Compound, Case, Functional, Remark, Result
Cl-terminated Si(100)-(2×1) (one Cl per dimer atom), "C atom (bonded to H, C and N; one of 2 alike) of intact adsorbed imidazole, coverage 0.85 per nm²", HSE06 ΔSCF on r2SCAN+rVV10 geometries, "not checked against measurements; a bond of the surface opens; less sure, as electrons probably drifted into a level that the hole pulls down", "core-level C 1s binding-energy shift (relative to C bonded to H, C and N in gaseous imidazole, 1.37 and 1.37 Å from its heavy neighbours) 1.00 eV"
bare (0001)-oriented ruthenium surface, "C atom (in C2H5Zn; bonded to 3 H and C) of the adsorbed product of the step ZnEt2 → ZnEt* + Et*, coverage 0.99 per nm²", PBEsol ΔSCF on r2SCAN+rVV10 geometries, "not checked against measurements; the product may have lower forms; a charge-transfer final state, so the main line may lie higher", "C 1s binding energy plus adsorbate-free surface work function, minus the 1s binding energy of C bonded to 3 H and C in gaseous diethylzinc -1.13 eV"
hydroxylated m-HfO2(-111) slab with 2.3 singly coordinated and 2.3 bridge-bonded OH groups per nm² of surface, "C atom (in C6H16HfN2; bonded to 2 H, N and C; C-N 1.49 Å, C-C 1.53 Å) of the adsorbed product of the step O-H* + O-Hf(NEtMe)3* → (O)2Hf(NEtMe)2* + HNEtMe (earlier: Hf(NEtMe)4 binds at O-H and loses NEtMe as HNEtMe), coverage 0.76 per nm²", HSE06 ΔSCF on r2SCAN+rVV10 geometries, not checked against measurements; the product may have lower forms, "XPS chemical shift of C 1s vs. C bonded to 2 H, N and C in Hf(NEtMe)4(g) -0.89 eV"
amorphous SiO2 with a surface OH density of 4.1 nm⁻², "C atom (in a molecule with no bond to the surface; bonded to 3 H and N; one of 6 alike) of intact adsorbed HfCp(NMe2)3, coverage 0.69 per nm²", HSE06 ΔSCF on r2SCAN+rVV10 geometries, "not checked against measurements; one small patch, and a learned potential made the glass; the surface is metastable, as it has a lower form; at best metastable, as a reacted form is lower", C 1s binding energy shift vs. C bound to 3 H and N in HfCp(NMe2)3 vapor 0.15 eV
β-Si3N4, "nearest-neighbor C_Si–O_N pair, charge -1, on the N site with 3 Si at 1.73 to 1.74 Å, atom: C with 3 N at 1.51 to 1.54 Å and 1 Si at 1.95 Å, part of the defect", PBEsol ΔSCF on r2SCAN geometries, such values missed their lab check, ΔE_B(C 1s) relative to C_Si (q = 0) -3.82 eV
bare (0001)-oriented cobalt surface, "C atom (in C8H10O2Ru; bonded to 3 H and C; one of 2 alike) of the adsorbed product of the step Ru(dmbd)(CO)3 → Ru(dmbd)(CO)2* + CO* (dmbd = 2,3-dimethylbutadiene), coverage 1.19 per nm²", r2SCAN ΔSCF on r2SCAN+rVV10 geometries, not checked against measurements; the product may have lower forms, "core-level C 1s binding-energy shift (relative to C bonded to 3 H and C in gaseous Ru(dmbd)(CO)3, after adding the adsorbate-free surface's work function) -1.45 eV; initial-state part of the C 1s shift (relative to C bonded to 3 H and C in gaseous Ru(dmbd)(CO)3, after adding the adsorbate-free surface's work function) 0.35 eV; final-state (screening) part of the C 1s shift (relative to C bonded to 3 H and C in gaseous Ru(dmbd)(CO)3, after adding the adsorbate-free surface's work function) -1.80 eV"
amorphous Al2O3 with 7.2 OH per nm², "C atom (bonded to O and Co; one of 2 alike) of intact adsorbed CoCp(CO)2, coverage 0.90 per nm²", r2SCAN ΔSCF on r2SCAN+rVV10 geometries, "not checked against measurements; one small patch, and a learned potential made the glass; the surface is metastable, as it has a lower form", core-level C 1s binding-energy shift (relative to C bonded to O and Co in gaseous CoCp(CO)2) 0.10 eV; initial-state part of the C 1s shift (relative to C bonded to O and Co in gaseous CoCp(CO)2) 0.80 eV; final-state (screening) part of the C 1s shift (relative to C bonded to O and Co in gaseous CoCp(CO)2) -0.70 eV
hydroxylated (-111) face of monoclinic-phase ZrO2 bearing 4.5 bridging OH groups per square nanometer, "C atom (in C3H9Si; bonded to 3 H and Si; one of 3 alike) of reacted SiMe3Cl (split into C3H9Si (on O) and Cl (on Zr)), coverage 0.75 per nm²", HSE06 ΔSCF on r2SCAN+rVV10 geometries, not checked against measurements; other products may be lower, C 1s core-level shift with respect to C bound to 3 H and Si in gaseous trimethylchlorosilane -1.01 eV
"bare, unpassivated (100) TiN", "C atom (bonded to 3 H and Pt; one of 3 alike) of intact adsorbed Pt(MeCp)Me3, coverage 0.86 per nm²", r2SCAN ΔSCF on r2SCAN+rVV10 geometries, "not checked against measurements; partly dissociated, with a bond stretched by over 18%", "C 1s core-electron binding energy shift ΔCEBE relative to C with 3 H and Pt as bonded neighbours in Pt(MeCp)Me3 vapour, after adding the work function of the surface without the adsorbate -2.57 eV; initial-state part of the C 1s shift (relative to C bonded to 3 H and Pt in gaseous Pt(MeCp)Me3, after adding the adsorbate-free surface's work function) -0.80 eV; final-state (screening) part of the C 1s shift (relative to C bonded to 3 H and Pt in gaseous Pt(MeCp)Me3, after adding the adsorbate-free surface's work function) -1.77 eV"
bare Mo(110), "C atom (bonded to 3 C and Ru; one of 2 alike) of intact adsorbed Ru(EtCp)2, coverage 0.89 per nm²", r2SCAN ΔSCF on r2SCAN+rVV10 geometries, "not checked against measurements; partly dissociated, with a bond stretched by over 18%", "core-level C 1s binding-energy shift (relative to C bonded to 3 C and Ru in gaseous Ru(EtCp)2, after adding the adsorbate-free surface's work function) -0.92 eV; initial-state part of the C 1s shift (relative to C bonded to 3 C and Ru in gaseous Ru(EtCp)2, after adding the adsorbate-free surface's work function) 1.47 eV; final-state (screening) part of the C 1s shift (relative to C bonded to 3 C and Ru in gaseous Ru(EtCp)2, after adding the adsorbate-free surface's work function) -2.39 eV"
"bare, unpassivated (110) RuAl", "C atom (bonded to 3 H and N; one of 3 alike) of intact adsorbed NMe3, coverage 1.00 per nm²", RPBE ΔSCF on r2SCAN+rVV10 geometries, not checked against measurements, "core-level C 1s binding-energy shift (relative to C bonded to 3 H and N in gaseous NMe3, after adding the adsorbate-free surface's work function) -0.90 eV"
bare (111)-oriented iridium surface, "C atom (bonded to O and 2 C, and to Ir of the surface; C-O 1.40 Å, C-C 1.49 to 1.51 Å, C-surface Ir 2.18 Å) of intact adsorbed acetylacetone (enol), coverage 0.98 per nm²", RPBE ΔSCF on r2SCAN+rVV10 geometries, not checked against measurements, "core-level C 1s binding-energy shift (relative to C bonded to O and 2 C in gaseous Hacac, 1.25, 1.43 and 1.50 Å from its heavy neighbours, after adding the adsorbate-free surface's work function) -2.12 eV"
"bare, unpassivated (110) NiAl", "C atom (bonded to H and 2 O, and to Ni of the surface) of intact adsorbed HCOOH, coverage 1.08 per nm²", r2SCAN ΔSCF on r2SCAN+rVV10 geometries, not checked against measurements, "C 1s binding energy shift vs. gaseous HCOOH (reference C bonded to H and 2 O) after adding the work function of the surface without the adsorbate -4.77 eV; initial-state part of the C 1s shift (relative to C bonded to H and 2 O in gaseous HCOOH, after adding the adsorbate-free surface's work function) -0.33 eV; final-state (screening) part of the C 1s shift (relative to C bonded to H and 2 O in gaseous HCOOH, after adding the adsorbate-free surface's work function) -4.44 eV"
"bare NiSi (010) substrate (Pnma axes, b < a, c)", "C atom (in C3H10AlN; bonded to 3 H and N; one of 3 alike) of reacted AlH3(NMe3) (split into C3H11AlN (on Ni and Si) and H (on Si)), coverage 0.89 per nm²", RPBE ΔSCF on r2SCAN+rVV10 geometries, "not checked against measurements; the thin slab distorts; the surface is metastable, as it has a lower form; other products may be lower; the hole is probably overscreened in this small cell", "core-level C 1s binding-energy shift (relative to C bonded to 3 H and N in gaseous AlH3(NMe3), after adding the adsorbate-free surface's work function) -0.59 eV"